At the PBEsol level, the (001) surface plane of Fe5Al6 in No. 71 (17.7 Å thick film) shows a magnetic moment per atom of 0.44 Bohr magnetons per atom.
According to r2SCAN+rVV10, a 2D slab of HfCrS2Te2 in No. 10 (thickness of 2 layers) has a magnetic moment per atom of 0.43 Bohr magnetons per atom.